First-principles data

r2SCAN+rVV10 predicts that C10H11CoNO8 in P21 has a mean Bader basin volume (N) of 10.6 Å³, a mean Bader basin volume (H) of 3.7 Å³, a mean Bader basin volume (Co) of 9.3 Å³, a mean Bader basin volume (C) of 8.1 Å³ and a mean Bader basin volume (O) of 15.5 Å³.

r²SCAN predicts that potassium copper uranium sulfide (KCuUS3) in Cmcm, orthorhombic has a mean Bader basin volume (K) of 21.3 Å³, a mean Bader basin volume (Cu) of 13.3 Å³, a mean Bader basin volume (U) of 19.4 Å³ and a mean Bader basin volume (S) of 30.0 Å³.

r²SCAN gives Rh6GeB3 in P21/m, monoclinic a mean Bader basin volume (Rh) of 14.9 Å³, a mean Bader basin volume (Ge) of 12.8 Å³ and a mean Bader basin volume (B) of 6.6 Å³.

r²SCAN gives intermetallic Y3Cu2Ga4 in C2/m, monoclinic a mean Bader basin volume (Y) of 15.9 Å³, a mean Bader basin volume (Cu) of 19.5 Å³ and a mean Bader basin volume (Ga) of 22.2 Å³.

r2SCAN+rVV10 gives zincblende GaBi in F-43m, cubic a mean Bader basin volume (Ga) of 23.2 Å³ and a mean Bader basin volume (Bi) of 39.8 Å³.

r²SCAN predicts that intermetallic CaTiNbIr2 in I-4m2, tetragonal has a mean Bader basin volume (Ca) of 13.8 Å³, a mean Bader basin volume (Ti) of 11.0 Å³, a mean Bader basin volume (Nb) of 15.9 Å³ and a mean Bader basin volume (Ir) of 29.7 Å³.

r²SCAN predicts that TiNb2Ir5 in Pbam has a mean Bader basin volume (Ti) of 8.9 Å³, a mean Bader basin volume (Nb) of 11.7 Å³ and a mean Bader basin volume (Ir) of 17.9 Å³.

r2SCAN+rVV10 gives SeS in C2, monoclinic a mean Bader basin volume (Se) of 28.6 Å³ and a mean Bader basin volume (S) of 25.7 Å³.